Computed values

| formula | case | method | remark | result |
|---|---|---|---|---|
| freestanding (100)-oriented antipolar Pbca ZrO2 thin film with a thickness of 6 cation layers | Miller indices referred to a 10.1 × 5.3 × 5.1 Å cell, 3 H2O adsorbed per 27 Å² surface cell on each side | one-shot HSE06 on r2SCAN+rVV10 orbitals and geometries | this method missed its lab check; some molecules are loosely bound and turn easily; sensitive to the arrangement of H; the k-mesh can miss a band edge | IE from the bulk valence band edge (two-face mean) 7.25 eV |
| a free-standing (111) film of 5 cation layers cut from polar orthorhombic (Pca21) Hf0.5Zr0.5O2 | polar axis c, Hf and Zr in alternate planes, with 6 H2O taken up on each face per 45 Å² cell | r2SCAN+rVV10 | not checked against measurements; some molecules are loosely bound and turn easily; sensitive to the arrangement of H; the k-mesh can miss a band edge | ionization energy at the positive polar face 4.41 eV; ionization energy of the negative polar surface 7.16 eV; EA of the positively polarized surface 1.08 eV; EA of the negatively polarized surface 3.84 eV; calculated band gap Eg (counting any surface states) 3.33 eV |